B3LYP-D4/C-PCM predicts that the first intermediate in the aqueous oxidation of the Ge-Si bond of Ge(OSiH3)3-SiH3 (a cluster model of SiGe under its native oxide) by HO2⁻ (3 further explicit waters, etchant at 1 mol/L, multistep oxidation; at this point: adduct) has a Ge–Si(leaving group) distance of 2.392 Å. B3LYP-D4/C-PCM predicts that the second intermediate in the aqueous oxidation of the Ge-Si bond of GeH2(SiH3)-SiH3 (a cluster model of SiGe) by H2O2 with NH3 (3 further explicit waters, etchant at 1 mol/L, its parts already together, multistep oxidation; at this point: with the bond broken and nothing in its place) has a Ge–Si(leaving group) distance of 4.424 Å. ωB97X-D3(BJ) predicts that gaseous Ge(SiMe3)Cl3 (name: trichloro(trimethylsilyl)germane) has a R_Ge–Si of 2.369 Å, a r(Ge-Cl) (center to ligand) of 2.147 Å, a Cl–Ge–Cl angle of 106 ° and a bond angle ∠(Cl–Ge–Si) of 113 °. B3LYP-D4/C-PCM gives GeH$_{3}$-SiH$_{3}$ (solvent: water) (prior to attack on the bond marked by the dash) a Ge–Si(leaving group) distance of 2.390 Å. B3LYP-D4/C-PCM gives the second TS in the Ge-Si bond-breaking reaction of the SiGe model cluster Ge(SiH$_{3}$)(OH)$_{2}$-SiH$_{3}$ with NH$_{2}$O⁻(aq) (3 further explicit waters, etchant at 1 mol/L, associative path; at this point: Ge-Si breaks) a Ge–Si(leaving group) distance of 3.560 Å and an imaginary-mode frequency ν$_{i}$ (magnitude) of 38 cm-1. B3LYP-D4/C-PCM predicts that the intermediate formed during F⁻-induced Ge–Si scission of the SiGe model cluster GeH(SiH$_{3}$)(OH)-SiH$_{3}$ in water (3 further explicit waters, etchant at 1 mol/L, direct path with no adduct; at this point: with the bond broken and a new group on the center) has a Ge–Si(leaving group) distance of 4.192 Å, an internuclear separation R(Ge–F) of the new bond of 1.825 Å and an angle between the newly bound group and the leaving group at the reaction center of 101 °. B3LYP-D4/C-PCM predicts that TS2 of the aqueous Ge(GeH$_{3}$)(SiH$_{3}$)(OH)-SiH$_{3}$ + F⁻ reaction (Ge–Si cleavage, cluster model of SiGe) (3 further explicit waters, etchant at 1 mol/L, direct path with no adduct; at this point: H transfer) has a Ge–Si(leaving group) distance of 4.095 Å and an imaginary-mode frequency ν$_{i}$ (magnitude) of 1113 cm-1. B3LYP-D4/C-PCM predicts that the second intermediate in the aqueous oxidation of the Ge-Si bond of GeH(GeH3)2-SiH3 (a cluster model of SiGe) by HO2⁻ (3 further explicit waters, etchant at 1 mol/L, multistep oxidation; at this point: with the bond broken and nothing in its place) has a Ge–Si(leaving group) distance of 4.333 Å. B3LYP-D4/C-PCM predicts that the third intermediate in the aqueous cleavage of the Ge-Si bond of GeH2(OH)-SiH3 (a cluster model of SiGe) by F⁻ (3 further explicit waters, etchant at 1 mol/L, associative path; at this point: with the bond broken and a new group on the center) has a Ge–Si(leaving group) distance of 4.453 Å, an internuclear separation R(Ge–F) of the new bond of 1.848 Å and an angle between the newly bound group and the leaving group at the reaction center of 129 °. B3LYP-D4/C-PCM gives the second intermediate in the aqueous cleavage of the Ge-Si bond of Ge(SiH3)(OH)2-SiH3 (a cluster model of SiGe) by water (3 further explicit waters, in pure water, associative path; at this point: with the bond broken and a new group on the center) a Ge–Si(leaving group) distance of 4.056 Å. B3LYP-D4/C-PCM gives the first activated complex formed when an aqueous NH$_{2}$O⁻ ion breaks the germanium–silicon bond of the SiGe model compound Ge(SiH$_{3}$)(OH)$_{2}$-SiH$_{3}$ (3 further explicit waters, etchant at 1 mol/L, associative path; at this point: Ge-O forms and H transfer) a Ge–Si(leaving group) distance of 2.401 Å, an imaginary-mode frequency ν$_{i}$ (magnitude) of 893 cm-1, an internuclear distance of the nascent Ge–O bond of 3.088 Å and a ∠(incoming group···central atom–leaving group) of 66 °. B3LYP-D4/C-PCM predicts that the first transition state in the aqueous oxidation of the Ge-Si bond of Ge(OH)2F-SiH3 (a cluster model of SiGe) by peracetic acid (3 further explicit waters, etchant at 1 mol/L, multistep oxidation; at this point: Ge-O forms and H transfer) has a Ge–Si(leaving group) distance of 2.393 Å, an imaginary-mode frequency ν$_{i}$ (magnitude) of 175 cm-1, an internuclear distance of the nascent Ge–O bond of 2.457 Å and a ∠(incoming group···central atom–leaving group) of 85 °. B3LYP-D4/C-PCM gives the transition state in the aqueous cleavage of the Ge-Si bond of Ge(OSiH3)(SiH3)2-SiH3 (a cluster model of SiGe under its native oxide) by water (3 further explicit waters, in pure water, direct path with no adduct; at this point: Ge-O forms, Ge-Si breaks and H transfer) a Ge–Si(leaving group) distance of 3.636 Å, an imaginary-mode frequency ν$_{i}$ (magnitude) of 131 cm-1, an internuclear distance of the nascent Ge–O bond of 1.914 Å and a ∠(incoming group···central atom–leaving group) of 60 °. B3LYP-D4/C-PCM gives the second transition state in the aqueous cleavage of the Ge-Si bond of Ge(SiH3)(OH)2-SiH3 (a cluster model of SiGe) by H2F3⁻ (3 further explicit waters, etchant at 1 mol/L, direct path with no adduct; at this point: 2 H transfers) a Ge–Si(leaving group) distance of 5.221 Å and an imaginary-mode frequency ν$_{i}$ (magnitude) of 965 cm-1. B3LYP-D4/C-PCM predicts that the 2nd intermediate in Ge-Si cleavage with OH⁻(aq) as the etching species and the GeH(OH)$_{2}$-SiH$_{3}$ cluster standing in for SiGe (3 further explicit waters, etchant at 1 mol/L, associative path; at this point: with the bond broken and a new group on the center) has a Ge–Si(leaving group) distance of 4.223 Å. B3LYP-D4/C-PCM gives the aqueous Ge–Si cleavage intermediate of Ge(SiH$_{3}$)(OH)$_{2}$-SiH$_{3}$ (cluster model for SiGe) with H$_{2}$F$_{3}$⁻ as the attacking species (3 further explicit waters, etchant at 1 mol/L, direct path with no adduct; at this point: with the bond broken and a new group on the center) a Ge–Si(leaving group) distance of 4.590 Å, an internuclear separation R(Ge–F) of the new bond of 1.792 Å and an angle between the newly bound group and the leaving group at the reaction center of 88 °.